Calculated properties

monoclinic BaPbSn2F8 (space group C2/m), sheet, 1 layer by DFT (LDA) (remark: doubtful: it includes the strain energy of another functional's geometry) -> ΔHf -2.75 eV atom⁻¹
monoclinic Ta6C5Si (space group C2/m) by PET-OMAD-S (machine-learned potential) -> ΔHf -0.40 eV atom⁻¹
rhombohedral Hf3Zr2C2N3 (space group R3m) by WC (remark: doubtful: it includes the strain energy of another functional's geometry) -> ΔHf -1.74 eV atom⁻¹
trigonal Ga4AlB3N4As4 (space group P3m1) by DFT-PBE (remark: doubtful: it includes the strain energy of another functional's geometry) -> ΔHf -0.16 eV atom⁻¹
chalcopyrite ZnGeAs2 (space group I-42d) by DFT-PBEsol (remark: doubtful: it includes the strain energy of another functional's geometry) -> ΔHf -0.12 eV atom⁻¹; vs measured: formation enthalpy -73.2 kJ/mol
monoclinic SnCuO2 (space group Cm), sheet, 1 layer by PBE+rVV10L (remark: doubtful: it includes the strain energy of another functional's geometry) -> ΔHf -0.80 eV atom⁻¹
rhombohedral Rh2S3 (space group R-3c) by DFT-PBE -> ΔHf -0.49 eV atom⁻¹; vs measured: Rh2S3 (Pbcn): formation enthalpy -262.8 kJ/mol, or -0.5447 eV/atom (298 K)
monoclinic Ag6AsPS8 (space group Pm) by DFT-r2SCAN (remark: doubtful: it includes the strain energy of another functional's geometry) -> ΔHf -0.21 eV atom⁻¹
cubic AlSb (space group F-43m) by DFT-r2SCAN -> ΔHf -0.26 eV atom⁻¹; vs measured: formation enthalpy -50.4 kJ/mol (298 K)
tetragonal HfZrGe2O8 (space group P422) by r²SCAN+rVV10 -> ΔHf -2.91 eV atom⁻¹
BiSbSe3, sheet by DFT-PBE -> ΔHf -0.32 eV atom⁻¹
rhombohedral Mg3CdPb2O8 (space group R-3m) by DFT-r2SCAN (remark: doubtful: it includes the strain energy of another functional's geometry) -> ΔHf -1.89 eV atom⁻¹
monoclinic As4P3Br3 (space group Cm) by DFT (LDA) (remark: doubtful: it includes the strain energy of another functional's geometry) -> ΔHf -0.16 eV atom⁻¹
rhombohedral Li2ZrRh4Bi (space group R-3m) by DFT (LDA) -> ΔHf -0.45 eV atom⁻¹
monoclinic HfPt3S3Se5 (space group Pm) by r²SCAN+D3(BJ) -> ΔHf -0.75 eV atom⁻¹
monoclinic ScSi2NbTe8 (space group Cm) by DFT-PBEsol -> ΔHf -0.37 eV atom⁻¹
KMg3ZnAsO3 (space group Amm2) by SevenNet-0 (machine-learned potential) -> ΔHf -1.53 eV atom⁻¹
trigonal VMoN2 (space group P-3m1) by DFT-PBE (remark: doubtful: it includes the strain energy of another functional's geometry) -> ΔHf -0.77 eV atom⁻¹
orthorhombic PtPdSi2 (space group Pmn21) by DFT-PBE (remark: doubtful: it includes the strain energy of another functional's geometry) -> ΔHf -0.56 eV atom⁻¹
trigonal Zn2SSe (space group P3m1) by PET-OMat-S+D3(BJ) (machine-learned potential) -> ΔHf -0.75 eV atom⁻¹
monoclinic Sb2S3 (space group C2/m) by SCAN (remark: doubtful: it includes the strain energy of another functional's geometry) -> ΔHf -0.23 eV atom⁻¹; vs measured: Sb2S3 (amorphous, orange): formation enthalpy -36 kcal/mol, or -0.312 eV/atom (298 K)
orthorhombic TiPtSi2 (space group Pmn21) by SevenNet-l3i5 (machine-learned potential) -> ΔHf -0.59 eV atom⁻¹
HfO2 (space group P42/nmc) by SevenNet-l3i5+D3(BJ) (machine-learned potential) -> ΔHf -3.58 eV atom⁻¹; vs measured: HfO2 (monoclinic, P21/c): formation enthalpy -1144.7 kJ/mol (298 K)
BiSb3S3Te3 (space group Cm) by r²SCAN+D3(BJ) -> ΔHf -0.27 eV atom⁻¹
monoclinic Ta2NbMoC3 (space group Pm) by PET-OMat-S (machine-learned potential) -> ΔHf -0.44 eV atom⁻¹
Cs3SnPb2Br9 (space group P-3m1) by DFT-PBEsol -> ΔHf -1.40 eV atom⁻¹
orthorhombic SnSi (space group Imm2) by r²SCAN+rVV10 -> ΔHf 0.22 eV atom⁻¹
W2MoSi6 (space group C222) by DFT (LDA) -> ΔHf -0.44 eV atom⁻¹
orthorhombic MoPtNi (space group Imm2) by DFT-r2SCAN (remark: doubtful: it includes the strain energy of another functional's geometry) -> ΔHf -0.23 eV atom⁻¹
Al8C3Ge3 (space group Cm) by DFT-PBE -> ΔHf 0.11 eV atom⁻¹
MoReS4 (space group Pmmn) by PET-OMat-S (machine-learned potential) (remark: doubtful: it includes the strain energy of another functional's geometry) -> ΔHf -0.60 eV atom⁻¹
hexagonal YAgSi (space group P-62m) by DFT-PBE -> ΔHf -0.62 eV atom⁻¹